molybdenum hemicarbide (P-3m1, no. 164) | PBEsol | bulk resistivity at room temperature 11 uOhm cm; vs expt.: Mo2C (phase not stated): resistivity 71 μΩ cm